Computed values

1. GaAlAsSb (R3m), +1.6% biaxial strain in the (0001) plane, other dimensions held: PBE mean distance to the nearest neighbour 2.564 Å, shortest distance from Ga to its first shell of neighbours 2.509 Å, longest distance from Ga to its first shell of neighbours 2.655 Å
2. MoO9W2 (Cmmm), (001)-plane biaxial strain: -1%: PBE energy relative to the unstrained cell 4.669 meV/atom, mean in-plane stress, positive in tension -4.570 GPa
3. hollandite-type Ir4KO8 (I4/m), (001) biaxial strain, ε_∥ = -3%, ε_⊥ = 0: PBE (remark: doubtful) energy relative to the unstrained cell 17.62 meV/atom
4. SiSn (C222): PBE volume 22.0 Å³/atom
5. Al2AsInN2 (I-4m2): PET-OMAD-S (machine-learned potential) elastic constant C44 69.90 GPa, Poisson's ratio (Hill average) 0.330, Vickers hardness (empirical estimate) 6.821 GPa, longitudinal speed of sound in a polycrystal 6.077 km/s, transverse speed of sound in a polycrystal 3.063 km/s, elastic Debye temperature 409.1 K
6. cubic scandium dodecaboride: PBE density of states within about 0.4 eV of the Fermi level 0.080 states/eV per atom
7. InPPt2 (Pmn21), +2% strain along [001], no Poisson relaxation: PBEsol density of states within about 0.2 eV of the Fermi level 0.311 states/eV per atom, energy relative to the unstrained cell 5.130 meV/atom, uniaxial stress, positive in tension 4.798 GPa
8. HgIn (R-3m): r2SCAN (remark: doubtful: the k-mesh, or the interpolation on it, may be too coarse) lowest optical phonon at the zone centre (negative if imaginary) 62.02 cm⁻¹
9. Ge2MoW (P21): LDA density of states within about 0.2 eV of the Fermi level 0.656 states/eV per atom
10. fluorite-type gold dialuminide, uniaxial strain ∥ [001]: -0.75%: EAM (force field) lowest optical phonon at the zone centre (negative if imaginary) 163.8 cm⁻¹
11. zirconium(IV) oxide (P42/nmc), (110)-plane biaxial strain: +0.75%: GLLB-SC calculated band gap 7.15 eV; vs lab value: unstrained ZrO2 (tetragonal, P42/nmc): band gap = 5.8 eV
12. CuPt-ordered AsIn2P, (0001)-plane biaxial strain: +1.5%: PET-OMAD-S+D3(BJ) (machine-learned potential) volume 26.5 Å³/atom